formula  space group  system  theory  remark  result
β-Si3N4(10-10) slab, initially unpassivated, carrying adsorbed hydrogen at an areal density of 1.5 atoms/nm²  -  reaction 1/2 H2(g) → H(surface), lateral cell area of 1.32 nm²  rev-vdW-DF2//r2SCAN+rVV10  not checked against measurements  mean energy of reaction for building up this coverage from zero -1.52 eV
amorphous indium gallium zinc oxide with an atomic ratio of In:Ga:Zn = 3:2:1  -  In atom (bonded to 6 O; 3.40 Å from the defect) at an O vacancy holding one H (charge -1; as H on metal; the missing O was bonded to 2 In and 2 Ga; nearest metals Ga at 1.6 Å, Ga at 1.7 Å, In at 2.5 Å, In at 2.9 Å and In at 3.5 Å)  HSE06 on r2SCAN geometries  such values missed their lab check, which had only other elements; a learned potential made the glass; metals trap two of the electrons, and in HSE06 such forms are almost never as stable as charge +1; includes a lasting rearrangement of the glass  C_Q (e²qQ/h) of ¹¹⁵In -150 MHz
Si(001)-(2×1):H surface (termination intact outside the sites involved)  -  band of the symmetric Ge-H stretch of GeH3 bonded to Si (one mode per cell) at the reacting site after the step Ge2H6(g) → GeH3* + GeH3* (at the two atoms of one dimer (bare Si and bare Sn)), lateral cell size 2.4 nm²  GGA-PBEsol  the product may have lower forms  mean bond length ⟨r⟩ of the stretching bonds 1.537 Å
amorphous In-Zn oxide (In:Zn = 2:1)  -  In atom (with a share of the trapped electrons; neighbours O at 2.10, 2.15, 2.21 and 2.58 Å; H at 2.30 Å; nearest metal In at 2.87 Å; 1.75 Å from the defect) at an O vacancy holding one H (charge -1; as H on metal; the missing O was bonded to 3 In; nearest metals In at 1.8 Å, In at 2.1 Å, In at 2.7 Å, In at 3.5 Å and In at 3.6 Å)  LAK ΔSCF on r2SCAN geometries  not checked against measurements; a learned potential made the glass; it may ionize in a larger cell; metals trap two of the electrons, and in HSE06 such forms are almost never as stable as charge +1; without the cell's charged background, about 0.2 eV higher per unit of positive charge  EB(In 3d) − ⟨EB(In 3d, defect-free film)⟩ -0.62 eV
fully oxygen-covered TiN(111), with the O adatoms extending the N sublattice and a third of them carrying H  -  adsorbed product of the step O-H* + ZnEt2 → O-ZnEt* + C2H6, θ = 1.08 nm⁻²  r2SCAN on r2SCAN+rVV10 geometries  an idealized termination; the product may have lower forms  post-adsorption work function φ 3.79 eV
BN  F-43m  Mg on B's site, charge +1, spin 1, about C3v symmetry, nucleus: Mg with 4 N at 1.82 to 1.85 Å, part of the defect, 1.85 Å from the atom with the most spin  r2SCAN on HSE06 geometries  probably depends on the cell's size  ²⁵Mg nuclear quadrupole coupling constant -10.7 MHz; net spin within the atom's Voronoi cell 0.035 electrons
CH2CH2I* on Ir(111) at an acac precoverage of 3.1 nm⁻²  -  1.61 nm² cell, acac: acetylacetonate  rev-vdW-DF2  this method missed its lab check on clean surfaces; the layer rearranges into a higher form than its reference, and a lower one may exist; an adsorbed state may be short-lived; the layer has a lower arrangement that the search missed; the search may have missed a lower arrangement of the layer  ΔEf (vs. CH4(g), HI(g), H2(g)) 1.13 eV
near-interface O vacancy in a-Al2O3/β-Ga2O3(-201)  -  0.8 Å into the β-Ga2O3 from interface 2, total charge +1, reaction: H in the O vacancy → the vacancy + H on a nearby anion  HISS + transition-state theory with a kT/h prefactor  one path at one site in one model; not checked against measurements  log₁₀ of the forward reaction rate (s⁻¹) including zero-point energy at 125 °C -13.4; log₁₀ of the forward reaction rate (s⁻¹) including zero-point energy at 400 °C -2.4; log10(k_rev/s⁻¹) with zero-point energy correction at 125 °C -3.9; log10(k_rev/s⁻¹) with zero-point energy correction at 400 °C 3.2
amorphous indium gallium zinc oxide with an atomic ratio of In:Ga:Zn = 5:1:6  -  Ga atom (bonded to 4 O; 2.80 Å from the defect) at interstitial H (charge -1; as a hydroxyl; nearest metals Zn at 2.3 Å, In at 2.5 Å, Ga at 2.8 Å, In at 3.0 Å and Zn at 3.2 Å)  r²SCAN  not checked against measurements; a learned potential made the glass; it may ionize in a larger cell; metals trap two of the electrons, and in HSE06 such forms are almost never as stable as charge +1; includes a lasting rearrangement of the glass; without the cell's charged background, about 0.2 eV higher per unit of positive charge; with the core hole its sign may differ  initial-state ΔBE(Ga 1s) vs. the Ga mean in the defect-free film -0.11 eV; Ga 1s binding energy shift in the initial-state approximation, relative to the same atom without the defect 0.06 eV
α-cristobalite SiO2(101) with single silanols (one OH per surface Si) at 4.9 per nm²  -  reaction O-Fe(iPr-amd)* + H2O + H2O → O-Fe(OH)* + HiPr-amd + H2O (co-reactant's ligand exchange; following O-H* + Fe(iPr-amd)2 → O-Fe(iPr-amd)* + HiPr-amd; the grafted Fe is bonded to one O and one OH of the surface; iPr-amd = N,N'-diisopropylacetamidinato), 1.63 nm² slab cell  transition-state theory on rev-vdW-DF2//r2SCAN+rVV10  r2SCAN+rVV10 missed its lab check on barriers; the products lie above the transition state  common logarithm of the rate constant in s⁻¹ for the adsorbed reactant to cross the barrier at 100 °C 11.6; common logarithm of the rate constant in s⁻¹ for the adsorbed reactant to cross the barrier at 200 °C 11.6; common logarithm of the rate constant in s⁻¹ for the adsorbed reactant to cross the barrier at 300 °C 11.6; common logarithm of the rate constant in s⁻¹ for the adsorbed reactant to cross the barrier at 400 °C 11.7
polar orthorhombic (Pca21) HfO2 with Y on 6.25% of the cation sites and compensating vacancies on 1.56% of the O sites  -  (001) film at -1% biaxial strain, one quasi-random Hf30Y2O63 cell, uniform polarization reversal with oxygen crossing the cation planes, through Pbcm  r2SCAN+rVV10  -  average relative displacement of anions and cations on polarization reversal 0.700 Å; path-averaged effective charge of an anion -2.01 e
W(110) surface, no adsorbates or surface termination groups  -  reaction GaMe3 → GaMe2* + Me* (dissociative adsorption), 1.13 nm² slab cell  r2SCAN+rVV10  this method missed its lab check on barriers; no saddle was found; the barrier from the intact adsorbed state is unknown  activation barrier relative to the start of the reaction pathway 0.00 eV
MgO(111) with a bridging OH density of 13.1 nm⁻²  -  band of the bend of OH bonded to three Mg (mixed with the bend of OH bonded to Hf and three Mg; the 4th highest in wavenumber of 4 such; 6 modes per cell) at the reacting site after the step O-H* + Hf(NMe2)4 → O-Hf(NMe2)3* + HNMe2, lateral cell size 0.9 nm²  GGA-PBEsol  not checked against measurements; the product may have lower forms; less sure, as it couples to atoms that were held; rough, from few k-points  total in-plane IR intensity per cell (both components added) 760 km/mol
reaction SiH3CH3* → SiH2CH3* + H* on Ni/Si-terminated NiSi(111) with 1.9 dmap (1-dimethylamino-2-propoxide) per nm² preadsorbed  -  1.54 nm² cell, dmap: 1-dimethylamino-2-propoxide  harmonic transition-state theory on RPBE//rev-vdW-DF2  the layer rearranges into a lower form than its reference; the layer has a lower arrangement that the search missed; the saddle has no imaginary mode on a rigid slab; the barrier may be too low, as DFT didn't follow the whole path  log10 kb (s⁻¹ per site, unit coverages) at 300 °C -1.0
the reaction Rh(acac)(CO)2* → Rh(CO)2* + acac* on Rh(111) precovered with 6.4 CH3 per nm²  -  1.57 nm² cell, acac: acetylacetonate  harmonic transition-state theory on r2SCAN+rVV10//rev-vdW-DF2  the same calculation in rev-vdW-DF2 missed its lab check on clean surfaces' barriers; DFT didn't follow the whole path; the slab's lower magnetic state isn't used; may be too fast, as any rise to the separated fragments isn't counted  lg(k_fwd/s⁻¹) at 200 °C -16.1; lg(k_fwd/s⁻¹) at 300 °C -11.3; lg(k_fwd/s⁻¹) at 400 °C -8.0
Y substituting for Hf in amorphous Hf41Si11N48  -  site-averaged  RPBE on r2SCAN geometries  not checked against measurements; a learned potential made the glass  substitutional formation energy referenced to bulk Y and bulk Hf -0.20 eV